Computed values

## Na-doped SnS (10^18.25 cm⁻³) grown at 300 °C with an anion share of 1
VASP (PBEsol with hybrid band edges) results
remark: an upper limit
log10 of the number of compensating elementary charges per cm³: 12

## hexagonal ruthenium iridium boride Ru5Ir3B4 (P-6m2)
r2SCAN results
E_f: -0.20 eV/atom

## (2/3 CN + 1/3 P)/3C-SiC(111) (C face, ε = −1%)
PBEsol results
grafting energy (ΔE_graft): 0.316 eV per site

## tetragonal Mg-Ag compound Mg2Ag (I4/mmm)
r2SCAN results
mean atomic volume: 19.3 Å³/atom

## (211)-oriented B2 MgAu surface (Pm-3m)
r2SCAN results
surface energy: 1.03 J m⁻²

## GaAs, doped with 10^18.4 cm⁻³ Mg, grown at 500 °C with anion share 0.5
VASP (PBEsol with hybrid band edges) results
common logarithm of the number of holes per cubic centimeter: 18.20
acceptor energy level: 0.0203 eV
log10 of the number of compensating elementary charges per cm³: 17.53
supersaturation (μ − μ_sat): 0.264 eV

## P-doped ZnTe (10^19.42 cm⁻³) grown at 600 °C with an anion share of 0.9
VASP (PBEsol) results
common logarithm of the number of holes per cubic centimeter: 19.42
acceptor energy level: 0.0447 eV
log10 of the number of compensating elementary charges per cm³: 12.43
supersaturation (μ − μ_sat): 0.147 eV

## Si: the Si(001) surface with 1 Cl, 1 P and 4 H added, structure 935fc3
Our DFT code (PBEsol) results
energy referenced to the starting point: -3.80 eV